Calculated properties

Compound	Symmetry	Case	Functional	Remark	Energy of formation [eV]
Pb7S3Se4	C2/m	neutral antisite S on the Se sublattice (site 2 of 2), vs. pure elements, 42 atoms/cell	HSE06	-	0.10
Ge3Sb2Se3Te3	P1	neutral O in an interstitial position, vs. pure elements, 33 atoms/cell	r2SCAN+rVV10	doubtful: it includes the strain energy of another functional's geometry	-1.38
ordered Zr0.5Ti0.5Sb	P21	neutral native Ti interstitial, vs. pure elements, 32 atoms/cell	r2SCAN+SOC	doubtful: it includes the strain energy of another functional's geometry	2.85
ScFeSi	P4/nmm	neutral Sc interstitial, 24-atom cell, from the pure elements	LDA	doubtful: it includes the strain energy of another functional's geometry	1.57
Ba2ZnWO6	Fm-3m	neutral Zn-on-Ba antisite, 30-atom cell, from the pure elements	r2SCAN	-	5.82
MoIr4Cu3Al4	C2	neutral Al vacancy (next to 5 Al, 5 Cu and 2 Ir), 36-atom cell, from the pure elements	HSE06	doubtful: it includes the strain energy of another functional's geometry	1.97
Sc4Pt2AuAg	R-3m	neutral H interstitial, 32-atom cell, from the pure elements	r2SCAN	-	-0.01
ScPdSn	P-62c	neutral Sn vacancy defect, vs. pure elements, 36 atoms/cell	r2SCAN	-	2.45